{"formula": "Pb₃SnSe₃Te", "sg": "No. 38", "case": "neutral Se-site vacancy (next to 4 Pb and 2 Sn), 32-atom supercell, referenced to the pure elements", "xc": "MS2", "remark": "doubtful: it includes the strain energy of another functional's geometry", "defect formation energy [eV]": 2.41}
{"formula": "Mg₃S₂Se", "sg": "No. 9", "case": "neutral Mg-site vacancy (site 2 of 3), 72-atom supercell, referenced to the pure elements", "xc": "GGA-PBEsol", "defect formation energy [eV]": 6.01}
{"formula": "FeB-type HfSi", "case": "neutral Si self-interstitial, Si-rich limit, 32-atom supercell", "xc": "r²SCAN", "defect formation energy [eV]": 4.76}
{"formula": "ZrCoPt2", "sg": "P4/mmm", "case": "neutral Co vacancy, 32-atom cell, from the pure elements", "xc": "r²SCAN+rVV10", "defect formation energy [eV]": 1.00}